Calculated properties

Task: estimate the PBE result for the Al/ZnS stack on (110) silicon (ZnS thickness: 3 atomic layers).
Answer: n-type Schottky barrier height 1.00 eV, log₁₀ D(E_midgap) 12.94 per eV and cm² and work of separation W_sep 1.11 J/m^2

Task: estimate the PBEsol interface lineup with HSE06 bulk band edges including spin-orbit coupling result for Y3Si5 on Si, 1/3 B in plane 2, doped to 3 × 10²⁰ cm⁻³.
Answer: n-type Schottky barrier height 0.764 eV

Task: estimate the PBE result for platinum on the phosphorus-covered (110) surface of silicon.
Answer: n-type Schottky barrier height 1.02 eV, log₁₀ D(E_midgap) 14.30 per eV and cm² and work of separation W_sep 2.96 J/m^2

Q: What does LDA give for the CoSi2–Si junction (type B, Sb fraction 1/3 in atomic layer 2, doping density N = 3 × 10²⁰ cm⁻³)?
A: The n-type Schottky barrier height is 0.0336 eV, the work of separation W_sep is 3.01 J/m^2, the depth of the electron chemical potential in the slab's own bands is 0.00 eV and the log10 of ρc for the n-type contact is -9.38 Ω cm².

Task: estimate the r2SCAN result for the Zr3Si5 contact to 3 × 10²⁰ cm⁻³ doped Si with 1/3 monolayer of B in atomic plane 2.
Answer: n-type Schottky barrier height 0.318 eV, depth of the electron chemical potential in the slab's own bands 0.00 eV and log10 of the p-type specific contact resistivity -8.62 Ω cm²

Task: estimate the LDA result for Ca on 1-plane MgS on GaP(110).
Answer: n-type Schottky barrier height 1.43 eV, log₁₀ D(E_midgap) 13.79 per eV and cm², work of separation W_sep 1.71 J/m^2 and interface slope parameter S 0.33

Q: What does PBE give for the Au/GaP(110) interface with an interlayer of 1 atomic layers of Si?
A: The n-type Schottky barrier height is 1.53 eV, the log₁₀ D(E_midgap) is 14.15 per eV and cm², the work of separation W_sep is 2.05 J/m^2 and the interface slope parameter S is 0.047.

Task: estimate the r2SCAN result for the Ti/GaP(110) interface with an interlayer of 1 atomic layers of Si.
Answer: n-type Schottky barrier height 1.19 eV

Q: What does r2SCAN give for the NiSi2–Si junction (type B, P fraction 1/3 in atomic layer 0, doping density N = 3 × 10²⁰ cm⁻³)?
A: The n-type Schottky barrier height is 0.378 eV, the depth of the electron chemical potential in the slab's own bands is 0.00 eV and the log10 of the p-type specific contact resistivity is -8.72 Ω cm².